First-principles data

crystal, symmetry, system, method, remark, "overall reaction energy, normalized per atom removed [eV]"
(110) surface of CuBr, -, "reaction Cu* + Br* + NH3(g) → Cu vacancy + CuBr(NH3)(g) at a top Cu atom (originally bonded to 3 Br), 1.78 nm² cell", r2SCAN+rVV10, "not checked against measurements; the whole slab distorted, so it may not be the real surface", 0.88
bulk NiO, Fm-3m, etch reaction NiO(s) + 2 HCl(g) + pyridine(g) → NiCl2(py)(g) + H2O(g) (py = pyridine), RPBE//r2SCAN+rVV10, only r2SCAN+rVV10 has a lab check's verdict, -1.25
"fluorinated α-Al2O3(0001), with 10.2 F per nm²", -, "reaction Al* + 3 F* + 2 H2O(g) → Al vacancy + AlF(OH)2(g) + 2 HF(g) at a top Al atom (originally bonded to 3 F and 3 O), in a rebuilt form of the surface, 1.37 nm² cell", ωB97M-V//r2SCAN+rVV10, "r2SCAN+rVV10 missed its lab check on which materials etch; the surface has many rebuilt forms, and lower ones may exist", 5.56
sixfold-coordinated site on GaF3(01-12), -, "reaction Ga* + 3 F* + 2 H(Me2amd)(g) → Ga vacancy + GaF(Me2amd)2(g) + 2 HF(g) (Me2amd = N,N'-dimethylacetamidinate) at a top Ga atom (originally bonded to 6 F), 2.01 nm² cell", ωB97M-V//r2SCAN+rVV10, r2SCAN+rVV10 missed its lab check on which materials etch, 3.94
(111) surface of CdF2, -, "reaction Cd* + 2 F* + H2(g) → Cd vacancy + CdHF(g) + HF(g) at a top Cd atom (originally bonded to 7 F), 1.50 nm² cell", r2SCAN+rVV10, this method missed its lab check on which materials etch, 4.74
Cl-terminated m-HfO2(-111) (9.2 Cl nm⁻²), -, "reaction Hf* + 4 Cl* + CH3COOH(g) → Hf vacancy + HfCl3(CH3COO)(g) + HCl(g) at a top Hf atom (originally bonded to 4 O and 3 Cl), 1.31 nm² cell", HSE06-D3(BJ)//r2SCAN+rVV10, r2SCAN+rVV10 missed its lab check on which materials etch; includes the strain of a crowded layer; may include a rearrangement of the surface, 1.90
bulk solid BaF2, Fm-3m, etch reaction BaF2(s) + HCl(g) → BaFCl(g) + HF(g), RPBE//r2SCAN+rVV10, only r2SCAN+rVV10 has a lab check's verdict, 2.57
HfF4(-111), -, "reaction Hf* + 4 F* + 3 H(Me2amd)(g) → Hf vacancy + HfF(Me2amd)3(g) + 3 HF(g) (Me2amd = N,N'-dimethylacetamidinate) at a top Hf atom (originally bonded to 6 F), 1.78 nm² cell", HSE06-D3(BJ)//r2SCAN+rVV10, r2SCAN+rVV10 missed its lab check on which materials etch, 3.92
bulk solid ScF3, Pm-3m, etch reaction ScF3(s) + THF(g) → ScF3(THF)(g), RPBE//r2SCAN+rVV10, only r2SCAN+rVV10 has a lab check's verdict, 1.38
m-HfO2(-111) fluorinated to 18.3 F per nm², -, "reaction Hf* + 4 F* + 2 H(Me2amd)(g) → Hf vacancy + HfF2(Me2amd)2(g) + 2 HF(g) (Me2amd = N,N'-dimethylacetamidinate) at a top Hf atom (originally bonded to 6 F; already out on the surface, 6.3 Å from its lattice site), in a rebuilt form of the surface, 1.31 nm² cell", r2SCAN+rVV10, "this method missed its lab check on which materials etch; the surface has many rebuilt forms, and lower ones may exist; the surface is metastable, as it has a lower form", 3.24
(110) surface of MgF2, -, "reaction Mg* + 2 F* + 2 SiI4(g) → Mg vacancy + MgI2(g) + 2 SiFI3(g) at a top Mg atom (originally bonded to 5 F), 1.58 nm² cell", ωB97M-V//r2SCAN+rVV10, r2SCAN+rVV10 missed its lab check on which materials etch, 4.25
bulk solid Cu2O, Pn-3m, etch reaction 1/2 Cu2O(s) + HCl(g) + 2 PMe3(g) → CuCl(PMe3)2(g) + 0.5 H2O(g), rev-vdW-DF2//r2SCAN+rVV10, only r2SCAN+rVV10 has a lab check's verdict, -1.56